At the r²SCAN level, La4CoIn3 (P4/mmm) shows an average Bader volume of La of 25.5 Å³, an average Bader volume of Co of 24.6 Å³ and an average Bader volume of In of 35.1 Å³. At the r²SCAN level, Pd5Al2 (Pnma) shows an average Bader volume of Pd of 17.7 Å³ and an average Bader volume of Al of 6.2 Å³. At the r²SCAN+rVV10 level, C22H18O8 (P-1) shows an average Bader volume of C of 9.7 Å³, an average Bader volume of H of 4.7 Å³ and an average Bader volume of O of 17.2 Å³. According to r²SCAN, Gd3In5O12 (Ia-3d) has an average Bader volume of Gd of 14.5 Å³, an average Bader volume of In of 13.6 Å³ and an average Bader volume of O of 14.1 Å³.